First-principles data

A neutral Ba-on-La antisite in Ba4Mg5La (P4/mmm) (40-atom cell) was studied in r²SCAN+D4, where its density of states within about 0.4 eV of the Fermi energy equals 0.946 states/eV per atom.
Sc substituting for Zr (next to 1 Al, 12 Ni and 3 Zr) in AlNi8Zr3 (Cm, No. 8) (substituted fraction x = 1/9) was studied in optPBE-vdW, where its density of states within about 0.4 eV of the Fermi energy equals 0.791 states/eV per atom.
Within GGA-PBEsol, Pt substituting for Co in LaCoIr (Imma) (8.33% Pt) is found to have a density of states within about 0.4 eV of the Fermi energy of 1.112 states/eV per atom.
Within HSE, C4Hf4NZr (R3m, No. 160) is found to have a density of states within about 0.4 eV of the Fermi energy of 0.116 states/eV per atom.
Ge substituting for Ga (8-fold site) in La2Pt4PdGa3 (C222) (1 in 9) was studied in GGA-PBEsol (remark: doubtful: it relaxed to a cell whose proportions differ from the given one's by over 8%), where its density of states within about 0.4 eV of the Fermi energy equals 0.478 states/eV per atom.
Within r²SCAN, BaNb4O6 (P4/mmm, No. 123) is found to have a density of states within about 0.4 eV of the Fermi energy of 0.231 states/eV per atom.
Neutral Al on the Rh site in Al4Co3Rh (P4/mmm, No. 123) (periodic cell with 32 atoms) was studied in r²SCAN (remark: doubtful: the run may have ended in a false, metastable or unconverged electronic or spin state), where its density of states within about 0.4 eV of the Fermi energy equals 0.312 states/eV per atom, its electron spin polarization in an energy window around EF equals 11.84 %, its net spin magnetization integrated over the cell equals 2.48 μB and its maximum spin magnetic moment on a single atom equals 0.748 μB.
Within TM, a neutral Au vacancy in Ti4AuAg (P4/mmm) (24-atom cell) is found to have a density of states within about 0.4 eV of the Fermi energy of 0.821 states/eV per atom.
Within HSE, Bi substituting for Sb in PdSbSr (P63/mmc, No. 194) (substituted fraction x = 1/8) is found to have a density of states within about 0.4 eV of the Fermi energy of 0.668 states/eV per atom.
Co substituting for Ni in Ni2RhZn3 (P4/mmm, No. 123) (substituted fraction x = 1/8) was studied in GGA-PBEsol, where its density of states within about 0.4 eV of the Fermi energy equals 0.479 states/eV per atom.
C substituting for B in yttrium hexaboride (Pm-3m, No. 221) (substituted fraction x = 1/24) was studied in GGA-PBEsol, where its density of states within about 0.4 eV of the Fermi energy equals 0.128 states/eV per atom.
HfScZr6 (Amm2, No. 38) was studied in r²SCAN, where its density of states within about 0.4 eV of the Fermi energy equals 0.867 states/eV per atom.
BaPd6Sb4 (P-6m2, No. 187) was studied in HSE12, where its density of states within about 0.4 eV of the Fermi energy equals 0.342 states/eV per atom.
Within HSE, La substituting for Ti (14-fold site) in Ti2Ni (Fd-3m) (1 in 16) is found to have a density of states within about 0.4 eV of the Fermi energy of 0.844 states/eV per atom.
Within HSE, Ni substituting for Ru in Ca2Ir3RuSi4 (P-4m2, No. 115) (substituted fraction x = 1/4) is found to have a density of states within about 0.4 eV of the Fermi energy of 0.353 states/eV per atom.
Within r²SCAN, Cd substituting for Al in Al2LaPd4Y (P-6m2, No. 187) (substituted fraction x = 1/8) is found to have a density of states within about 0.4 eV of the Fermi energy of 0.518 states/eV per atom.